Calculated properties

ωB97M-V//ωB97X-D3(BJ) run on gas-phase negative ion formation via e⁻ + CHCl2Br → CCl2Br + H⁻ (remark: not checked against measurements) finished: 0 K thermochemical threshold energy = 3.19 eV
B2GP-PLYP-D3(BJ)//ωB97X-D3(BJ) run on reaction AlH2(OH)(g) + e⁻ → AlH2⁺(g) + OH(g) + 2e⁻ (remark: not checked against measurements) finished: 0 K thermochemical threshold energy = 12.58 eV
CCSD(T)//ωB97X-D3(BJ) run on the gas-phase ion-pair formation e⁻ + SiF3(NEtMe) → SiF3⁻ + NEtMe⁺ (rearranged) + e⁻ (remark: not checked against measurements) finished: 0 K thermochemical threshold energy = 7.42 eV
PBE0-D3(BJ)//ωB97X-D3(BJ) run on gas-phase dissociative ionization e⁻ + SiMe3(NMe2) → SiMe3 + NMe2⁺ + 2 e⁻ (remark: not checked against measurements; a ground state's spin is unsure; the ion is taken intact, though it has a lower isomer) finished: 0 K thermochemical threshold energy = 12.52 eV